{"compound": "Hf2Zr4AgHg", "space_group": "Pmmm", "system": "(021) surface", "method": "r2SCAN+rVV10", "electron work function [eV]": 3.82}
{"compound": "TlNb3O8", "space_group": "Cmcm, #63", "method": "r²SCAN", "E_f [eV per atom]": -2.67}
{"compound": "BiSb3S6", "space_group": "P2_1/m, #11", "method": "r2SCAN+rVV10", "bulk modulus K [GPa]": 28}
{"compound": "TaAsO4", "space_group": "P2_1/c, #14", "method": "r²SCAN", "calculated energy gap [eV]": 3.59}
{"compound": "RuIr3Sn8", "space_group": "Pm-3m, #221", "method": "r²SCAN", "E_f [eV per atom]": -0.23}
{"compound": "Zr7C3Se6", "space_group": "C2/m, #12", "method": "r²SCAN", "energy above the lowest-energy combination of other phases [meV/atom]": 36, "DOS at EF [per eV per atom]": 0.26}
{"compound": "monoclinic Sr2CaWO6", "method": "r2SCAN+rVV10", "shear elastic modulus [GPa]": 66, "E [GPa]": 170}
{"compound": "Na2Zn3Sn2S8", "space_group": "Pc, #7", "method": "r²SCAN", "density ρ [g cm⁻³]": 3.42, "atomisation energy per atom [eV per atom]": 3.30}